- monoclinic TiC2 (titanium carbide) (C2/c), (10-1)-oriented surface: r²SCAN surface energy per unit area 0.55 J/m²
- trigonal NaGa3N3H(0001) (P3m1): r²SCAN (remark: may be polar) surface energy per unit area 0.97 J/m²
- hexagonal In-Sn compound InSn4(11-20) (P6/mmm): GGA-PBEsol surface energy per unit area 0.50 J/m²
- orthorhombic Ta-Re compound Ta3Re(001) (Immm): r²SCAN surface energy per unit area 2.99 J/m²
- monoclinic ordered FeSe1.5S0.5(110) (Pm), NM calculation: r2SCAN+rVV10 surface energy per unit area 1.06 J/m²
- NaCoPdO4 (Imma), (011) surface, no spin: r²SCAN surface energy per unit area 1.55 J/m²
- Co4Pt (I4/m), (100) surface: r²SCAN surface energy per unit area 2.29 J/m²
- Ti6Sn7O26 (P21), (001) surface: r²SCAN surface energy per unit area 1.53 J/m²
- cubic Ti-Ni-Zn compound TiNiZn2(211) (F-43m), NM calculation: r²SCAN surface energy per unit area 1.94 J/m²
- monoclinic ordered NaSn0.5Ge0.5I1.5Br1.5(100) (P2_1/m): r2SCAN+rVV10 surface energy per unit area 0.21 J/m²
- rhombohedral KBiTe2 (potassium bismuth telluride) (R-3m), (10-11)-oriented surface: r2SCAN+rVV10 surface energy per unit area 0.41 J/m²
- rhombohedral InAlO3 (indium aluminum oxide) (R3c), (10-14)-oriented surface: r²SCAN (remark: may be polar) surface energy per unit area 1.79 J/m²
- trigonal Mg2AsI6Br(10-13) (P-3): r²SCAN surface energy per unit area 0.06 J/m²
- Ta3C2P (R3m), (10-17) surface: r²SCAN surface energy per unit area 1.58 J/m²
- TiSeS (F-43m), (311) surface: r2SCAN+rVV10 surface energy per unit area 0.73 J/m²
- hexagonal Mo-Zn compound MoZn2(11-22) (P6_3/mmc): GGA-PBEsol surface energy per unit area 2.08 J/m²